{"compound": "BaSnWO6", "space_group": "P312", "method": "DFT (PBEsol)", "hole effective mass (harmonic mean over directions) [m₀]": 1.917, "arithmetic mean of the Voigt and Reuss shear moduli [GPa]": 34.79, "VRH Young's modulus [GPa]": 92.13, "C11 [GPa]": 193.2, "C12 [GPa]": 105.2}
{"compound": "CaZrSn2O7", "space_group": "C2, #5", "method": "DFT (r2SCAN)", "remark": "doubtful", "hole effective mass (harmonic mean over directions) [m₀]": 4.987}
{"compound": "TiSi5C6", "space_group": "R3", "method": "LAK", "hole effective mass (harmonic mean over directions) [m₀]": 1.530}
{"compound": "CsPSO2", "space_group": "Immm", "method": "TASK", "remark": "doubtful", "hole effective mass (harmonic mean over directions) [m₀]": 4.497}
{"compound": "KLu2F7", "space_group": "Cmmm, #65", "method": "DFT (PBEsol)", "remark": "doubtful", "hole effective mass (harmonic mean over directions) [m₀]": 3.777}
{"compound": "BeZnTeS", "space_group": "Pm, #6", "method": "SG4", "remark": "doubtful", "hole effective mass (harmonic mean over directions) [m₀]": 0.468}
{"compound": "BaSO4", "space_group": "I41/amd", "method": "mBJ", "remark": "doubtful", "hole effective mass (harmonic mean over directions) [m₀]": 8.359}
{"compound": "CsRbHfBr4I2", "space_group": "Cm, #8", "method": "MS-PBEl", "remark": "doubtful", "hole effective mass (harmonic mean over directions) [m₀]": 2.355}
{"compound": "ordered Ba0.5Sr0.5IBr", "space_group": "Pmn2_1, #31", "method": "DFT (PBEsol)", "hole effective mass (harmonic mean over directions) [m₀]": 0.786, "arithmetic mean of the Voigt and Reuss shear moduli [GPa]": 13.52, "VRH Young's modulus [GPa]": 35.33, "highest zone-center phonon frequency of the computed cell [1/cm]": 130.6, "mixing enthalpy with respect to Pnma BaIBr and Pnma SrIBr [meV/atom]": 4.906, "ν_VRH": 0.306}
{"compound": "ordered Ba0.2Sr0.4Ca0.4O", "space_group": "C2/m, #12", "method": "vdW-DF-cx", "remark": "doubtful", "hole effective mass (harmonic mean over directions) [m₀]": 0.855}
{"compound": "CaZnSiTe4", "space_group": "I-4, #82", "method": "HLE17", "hole effective mass (harmonic mean over directions) [m₀]": 1.077}
{"compound": "Ga2Sc2BN5", "space_group": "Imm2, #44", "method": "DFT (PBEsol)", "hole effective mass (harmonic mean over directions) [m₀]": 1.048}
{"compound": "Sb2OSTe", "space_group": "C2/m", "method": "BEEF-vdW", "hole effective mass (harmonic mean over directions) [m₀]": 0.450}
{"compound": "ordered GaP0.6As0.4", "space_group": "Cm, #8", "method": "DFT (LDA)", "hole effective mass (harmonic mean over directions) [m₀]": 0.162}
{"compound": "GaAl6As7", "space_group": "R3m, #160", "method": "DFT (PBEsol)", "hole effective mass (harmonic mean over directions) [m₀]": 0.230, "arithmetic mean of the Voigt and Reuss shear moduli [GPa]": 40.07, "VRH Young's modulus [GPa]": 101.4, "C11 [GPa]": 133.0, "C12 [GPa]": 45.41}
{"compound": "NaHSe", "space_group": "P2_1/m, #11", "method": "rSCAN", "remark": "doubtful", "hole effective mass (harmonic mean over directions) [m₀]": 0.713}
{"compound": "ordered In0.2Al0.8As0.8Sb0.2", "space_group": "R3m, #160", "method": "DFT (LDA)", "hole effective mass (harmonic mean over directions) [m₀]": 0.224}
{"compound": "LiVO3", "space_group": "Cm", "method": "LDA+U", "hole effective mass (harmonic mean over directions) [m₀]": 2.837}
{"compound": "Rb3YI6", "space_group": "R-3, #148", "method": "HLE16", "remark": "doubtful", "hole effective mass (harmonic mean over directions) [m₀]": 1.857}
{"compound": "KBeP", "space_group": "P-6m2", "method": "vdW-DF2", "hole effective mass (harmonic mean over directions) [m₀]": 0.497, "arithmetic mean of the Voigt and Reuss shear moduli [GPa]": 33.78, "VRH Young's modulus [GPa]": 81.00, "C11 [GPa]": 130.0, "C12 [GPa]": 26.85}
{"compound": "MgAlInSe4", "space_group": "Imma", "method": "optB86b-vdW", "remark": "doubtful", "hole effective mass (harmonic mean over directions) [m₀]": 0.704}
{"compound": "LaSH", "space_group": "P63/mmc", "method": "LDA+U+SOC", "hole effective mass (harmonic mean over directions) [m₀]": 0.983}
{"compound": "Cs2TaOCl5", "space_group": "I4mm, #107", "method": "DFT (LDA)", "hole effective mass (harmonic mean over directions) [m₀]": 1.308}
{"compound": "CaTlSCl", "space_group": "R3m, #160", "method": "r2SCAN+rVV10+SOC", "hole effective mass (harmonic mean over directions) [m₀]": 0.707}